DFT results

Calculations on C on Ga's site with added H near the interface of Al2O3 on GaN(0001) (1.3 Å into the GaN from interface 1, the Ga face, (0001), of GaN against Al2O3) with r²SCAN (remark: one site in one model; the passivant doesn't stay bonded at the defect; its depth differs with its charge; not checked against measurements) yield a H binding energy, EF at the valence band top of GaN, reference interstitial H 5.1 Å into GaN, positive when bound of 1.78 eV and a binding energy of H (positive for bound) referenced to the H interstitial 5.1 Å deep in GaN, EF at midgap of GaN of 1.78 eV.